Computed values

[HSE06//r2SCAN+rVV10] F-substituted, OH-terminated amorphous Al₂O₃ (rearranged, 5.4 OH nm⁻² replaced), reaction OH(surface) + HF(g) → F(surface) + H2O(g), surface unit cell of 1.11 nm² (remark: not checked against measurements; a rebuilt layer, which a real surface needn't reach; one patch of a glass that a learned potential made): mean reaction energy (from zero up to this coverage) = -0.45 eV, mean reaction energy (from 3.6 per nm² up to this coverage) = -0.26 eV